Calculated properties

## Br2Cl2PdRb2 (Cmmm)
r2SCAN+rVV10 results
electron effective mass: 0.96 m₀

## InS2Sc (R-3m)
r²SCAN results
electron effective mass: 0.86 m₀

## Ba2InSe4 (P-1)
r2SCAN+rVV10 results
electron effective mass: 0.75 m₀

## BaMg2N2 (P-3m1)
r²SCAN results
electron effective mass: 0.55 m₀

## arsenopyrite-type RhP2 (P21/c)
r²SCAN results
electron effective mass: 1.80 m₀

## Ba2EuO6Pa (P21/c)
r²SCAN results
electron effective mass: 14.00 m₀

## Cs2GeOS2 (C2/m)
r2SCAN+rVV10 results
electron effective mass: 0.47 m₀

## B2EuH8 (Pbcn)
r²SCAN results
electron effective mass: 1.00 m₀